Calculated properties

Within AFQMC, MgSnN₂ (I4̄2d) is found to have a cohesive energy of 4.168 eV/atom. Experiment gives BeSe (F-43m) a cohesive energy of 725 kJ/mol (heats of formation). Within AFQMC, BeSe (P4/nmm) is found to have a cohesive energy of 3.909 eV/atom. As measured, SrI2 (Pbca) has a cohesive energy of 3.23 eV per atom (heats of formation). Within AFQMC, SrI₂ (R3̄m) is found to have a cohesive energy of 3.436 eV/atom. Within AFQMC, RbKTeSe (P3m1) is found to have a cohesive energy of 2.711 eV/atom. In experiments on BeS (F-43m), the cohesive energy is 200 kcal/mol (four-coordinate structure). Within AFQMC, zinc-blende BeS (F-43m) is found to have a cohesive energy of 4.568 eV/atom. Within AFQMC, Tl2AlH5 (P4/mmm) is found to have a cohesive energy of 2.329 eV/atom. RbClF₂ (R3̄m) was studied in AFQMC, where its cohesive energy equals 2.692 eV/atom. Within AFQMC, InTe (C2/m) is found to have a cohesive energy of 2.927 eV/atom. Within AFQMC, 2H-Si₀.₅Ge₀.₅ is found to have a cohesive energy of 4.380 eV/atom. KBaAs (F-43m) was studied in AFQMC, where its cohesive energy equals 2.814 eV/atom. Experimentally, Cl (solid, Cmce) has a cohesive energy of 1.4 eV per atom (at melting point). Cl (P2₁/c) was studied in AFQMC, where its cohesive energy equals 1.457 eV/atom. Experiment gives CaF2 (Fm-3m) a cohesive energy of 374 kcal/mol. Within AFQMC, fluorite CaF₂ is found to have a cohesive energy of 5.441 eV/atom. Within AFQMC, Mg₂SnSiAs₄ (I4̄) is found to have a cohesive energy of 3.285 eV/atom. Within AFQMC, CsLiZnS₂ (I4̄m2) is found to have a cohesive energy of 3.318 eV/atom. SrSnS₂ (Cm) was studied in AFQMC, where its cohesive energy equals 4.256 eV/atom. In the lab, CdS (P63mc) shows a cohesive energy of 132 kcal/mol, or 2.86 eV per atom. Within AFQMC, B1 CdS is found to have a cohesive energy of 2.776 eV/atom. Within AFQMC, LiAgB2S4 (I-4) is found to have a cohesive energy of 4.240 eV/atom. In experiments on GaAs (F-43m), the cohesive energy is 3.17 eV per atom (enthalpy of atomisation). Within AFQMC, cubic GaAs is found to have a cohesive energy of 3.389 eV/atom. Within AFQMC, LiSbTe2 (R-3m) is found to have a cohesive energy of 2.813 eV/atom. InBr (Cmcm) was studied in AFQMC, where its cohesive energy equals 2.822 eV/atom. NaCdPO4 (I-4) was studied in AFQMC, where its cohesive energy equals 4.566 eV/atom. ordered Rb₀.₇₅K₀.₂₅H (Cmmm) was studied in AFQMC, where its cohesive energy equals 1.849 eV/atom. In the lab, SiO2 (phase not stated) shows a cohesive energy of 445.8 kcal/mol (atomization energy per formula unit). Within AFQMC, SiO₂ (I4̄2d) is found to have a cohesive energy of 6.481 eV/atom. GaAlBP3 (Imm2) was studied in AFQMC, where its cohesive energy equals 4.231 eV/atom. Within AFQMC, Ba3BeN2O (P4/mmm) is found to have a cohesive energy of 4.461 eV/atom. GaAlBAs3 (Imm2) was studied in AFQMC, where its cohesive energy equals 3.787 eV/atom. Within AFQMC, ZnGeO₃ (Amm2) is found to have a cohesive energy of 4.476 eV/atom. Within AFQMC, SrHN (Cmcm) is found to have a cohesive energy of 3.737 eV/atom. Within AFQMC, AlPS2Se2 (C2) is found to have a cohesive energy of 3.645 eV/atom. Within AFQMC, BiPTe₂I₂ (Pm) is found to have a cohesive energy of 2.423 eV/atom. Within AFQMC, LiAgS (Cmme) is found to have a cohesive energy of 3.341 eV/atom. ordered InBr₀.₅Cl₀.₅ (Pm) was studied in AFQMC, where its cohesive energy equals 2.893 eV/atom.